Computed values

r2SCAN ΔSCF on HSE06 geometries predicts that a C atom (bonded to 1 C at 1.29 Å and 3 Si at 1.95 to 2.04 Å; bonded to the added C; 3.4 Å into the 4H-SiC from the interface at the C face (000-1) of 4H-SiC) at interstitial C (charge +2; 2.3 Å into the 4H-SiC from the interface at the C face (000-1) of 4H-SiC) in a stack of SiO2/4H-SiC (polar faces) (remark: atoms' shifts narrowly missed their lab check; one small model of the interface; a final state kept from drawing electrons into an empty level) has a core-level C 1s binding-energy shift (relative to the mean line inside the 4H-SiC without the defect) of 2.96 eV.

r2SCAN ΔSCF on r2SCAN+rVV10 geometries gives a C atom (bonded to 2 Ni and 3 Al of the surface) of reacted CF (split into C (on Al and Ni) and F (on Al)) on pristine NiAl(110) (surface coverage 1.08 nm⁻²) (remark: not checked against measurements; other products may be lower) a core-level C 1s binding-energy shift (relative to C bonded to 4 H in gaseous CH4, after adding the adsorbate-free surface's work function) of -3.58 eV, an initial-state part of the C 1s shift (relative to C bonded to 4 H in gaseous CH4, after adding the adsorbate-free surface's work function) of 1.79 eV and a final-state (screening) part of the C 1s shift (relative to C bonded to 4 H in gaseous CH4, after adding the adsorbate-free surface's work function) of -5.37 eV.

r2SCAN ΔSCF on r2SCAN+rVV10 geometries gives a C atom (bonded to 3 H and S) of intact adsorbed MeSH on clean Si-Co-Si trilayer-terminated CoSi2(111) (surface coverage 0.91 nm⁻²) (remark: not checked against measurements) a core-level C 1s binding-energy shift (relative to C bonded to 3 H and S in gaseous MeSH, after adding the adsorbate-free surface's work function) of -1.54 eV, an initial-state part of the C 1s shift (relative to C bonded to 3 H and S in gaseous MeSH, after adding the adsorbate-free surface's work function) of 1.23 eV and a final-state (screening) part of the C 1s shift (relative to C bonded to 3 H and S in gaseous MeSH, after adding the adsorbate-free surface's work function) of -2.77 eV.

PBEsol ΔSCF on r2SCAN+rVV10 geometries gives a C atom (bonded to H, 2 C and Mg; one of 6 alike) of intact adsorbed MgCp2 on amorphous SiO2 surface at a coverage of 4.1 OH per nm² (surface coverage 0.69 nm⁻²) (remark: not checked against measurements; one small patch, and a learned potential made the glass; the surface is metastable, as it has a lower form; partly dissociated, with a bond stretched by over 18%) a core-level C 1s binding-energy shift (relative to C bonded to H, 2 C and Mg in gaseous MgCp2) of -1.21 eV.

PBEsol ΔSCF on r2SCAN+rVV10 geometries predicts that a C atom (in C2H3O2; bonded to 2 O and C) of reacted acetic acid (split into C2H3O2 (on Ga) and H (on N)) on bare GaN(10-10) (coverage 1.01 per nm²) (remark: not checked against measurements; other products may be lower; less sure, as electrons probably drifted into a level that the hole pulls down) has a core-level C 1s binding-energy shift (relative to C bonded to 2 O and C in gaseous AcOH) of -1.56 eV.

HSE06 ΔSCF on r2SCAN geometries gives the C_i defect in 2H-aluminium nitride (charge +2, atom: C with 1 N at 1.19 Å and 1 Al at 1.92 Å, part of the defect) (remark: such values missed their lab check) a core-level C 1s binding-energy shift (relative to C on N's site at charge -1) of 8.48 eV.

PBEsol ΔSCF on r2SCAN+rVV10 geometries predicts that a C atom (in C5H5Mg; bonded to H, 2 C and Mg; one of 5 alike) of reacted MgCp2 (split into C5H5Mg (on Rh) and C5H5 (on Rh)) on adsorbate-free Rh (111) facet (surface coverage 1.01 nm⁻²) (remark: not checked against measurements; other products may be lower; a charge-transfer final state, so the main line may lie higher) has a core-level C 1s binding-energy shift (relative to C bonded to H, 2 C and Mg in gaseous MgCp2, after adding the adsorbate-free surface's work function) of -0.62 eV.

r2SCAN ΔSCF on r2SCAN+rVV10 geometries predicts that a C atom (bonded to 3 F and C; one of 2 alike) of intact adsorbed hexafluoroacetylacetone (enol) on Si(100)-p(2×2) (clean, buckled dimers) (surface coverage 0.85 nm⁻²) (remark: not checked against measurements; less sure, as electrons probably drifted into a level that the hole pulls down) has a core-level C 1s binding-energy shift (relative to C bonded to 3 F and C in gaseous Hhfac, 1.32, 1.34, 1.35 and 1.54 Å from its heavy neighbours) of -1.55 eV and a final-state (screening) part of the C 1s shift (relative to C bonded to 3 F and C in gaseous Hhfac, 1.32, 1.34, 1.35 and 1.54 Å from its heavy neighbours) of -1.36 eV.

r2SCAN ΔSCF on r2SCAN+rVV10 geometries predicts that a C atom (in CH3Cl2Si; bonded to 3 H and Si) of reacted SiMeCl3 (split into CH3Cl2Si (on Cu) and Cl (on Cu)) on adsorbate-free Cu (111) facet (surface coverage 1.14 nm⁻²) (remark: not checked against measurements; other products may be lower) has a core-level C 1s binding-energy shift (relative to C bonded to 3 H and Si in gaseous SiMeCl3, after adding the adsorbate-free surface's work function) of -2.20 eV, an initial-state part of the C 1s shift (relative to C bonded to 3 H and Si in gaseous SiMeCl3, after adding the adsorbate-free surface's work function) of -0.14 eV and a final-state (screening) part of the C 1s shift (relative to C bonded to 3 H and Si in gaseous SiMeCl3, after adding the adsorbate-free surface's work function) of -2.06 eV.

RPBE ΔSCF on r2SCAN+rVV10 geometries predicts that a C atom (in C14H16Ru; bonded to H, 2 C and Ru; one of 5 alike) of reacted Ru(EtCp)2 (split into C14H16Ru (on Ru) and 2 × H (on Ru)) on adsorbate-free Ru (0001) facet (surface coverage 0.99 nm⁻²) (remark: not checked against measurements; other products may be lower) has a core-level C 1s binding-energy shift (relative to C bonded to H, 2 C and Ru in gaseous Ru(EtCp)2, 1.43, 1.43 and 2.18 Å from its heavy neighbours, after adding the adsorbate-free surface's work function) of -0.50 eV.

PBEsol ΔSCF on r2SCAN+rVV10 geometries predicts that a C atom (bonded to 3 H and C) of intact adsorbed BuSH on bare RuAl(110) (coverage 1.00 per nm²) (remark: not checked against measurements; at best metastable, as a reacted form is lower) has a core-level C 1s binding-energy shift (relative to C bonded to 3 H and C in gaseous BuSH, after adding the adsorbate-free surface's work function) of -1.40 eV.

HSE06 ΔSCF on r2SCAN+rVV10 geometries gives a C atom (in C2H5S; bonded to 2 H, C and S) of reacted EtSH (split into C2H5S (on In) and H (on O)) on pristine bixbyite-type In2O3(111) (surface coverage 0.56 nm⁻²) (remark: not checked against measurements; other products may be lower) a core-level C 1s binding-energy shift (relative to C bonded to 2 H, C and S in gaseous EtSH) of -1.04 eV.

RPBE ΔSCF on r2SCAN+rVV10 geometries gives a C atom (bonded to O, and to Ir of the surface) of intact adsorbed Mo(CO)6 on Ir(111), with a quarter layer of O in fcc hollows (2×2) (coverage 0.98 per nm²) (remark: not checked against measurements; partly dissociated, with a bond stretched by over 18%; at best metastable, as a reacted form is lower; a bond of the surface opens) a core-level C 1s binding-energy shift (relative to C bonded to O and Mo in gaseous hexacarbonylmolybdenum, after adding the adsorbate-free surface's work function) of -1.64 eV.

HSE06 ΔSCF on r2SCAN+rVV10 geometries predicts that a C atom (in C8H20HfN2; bonded to 2 H, N and C; one of 4 alike) of the adsorbed product of the step O-H* + O-Hf(NEt2)3* → (O)2Hf(NEt2)2* + HNEt2 (earlier: Hf(NEt2)4 binds at O-H and loses NEt2 as HNEt2) on hydroxylated monoclinic HfO2 (-111) facet with 2.3 terminal OH and 2.3 μ-OH groups per nm² (surface coverage 0.76 nm⁻²) (remark: not checked against measurements; the product may have lower forms) has a core-level C 1s binding-energy shift (relative to C bonded to 2 H, N and C in gaseous Hf(NEt2)4) of -0.49 eV.

PBEsol ΔSCF on r2SCAN geometries gives a nearest-neighbor V_C–As_C pair in cubic diamond (carbon) (charge -1, atom: C with 3 C at 1.51 to 1.55 Å and 1 As at 1.99 Å, 2.0 Å from the defect) (remark: such values missed their lab check) a core-level C 1s binding-energy shift (relative to the perfect crystal) of -2.22 eV.

HSE06 ΔSCF on r2SCAN+rVV10 geometries predicts that a C atom (bonded to 3 H and Si; one of 3 alike) of intact adsorbed SiMe3(NMe2) on pristine MgO(100) (surface coverage 0.71 nm⁻²) (remark: not checked against measurements) has a core-level C 1s binding-energy shift (relative to C bonded to 3 H and Si in gaseous SiMe3(NMe2)) of -0.41 eV.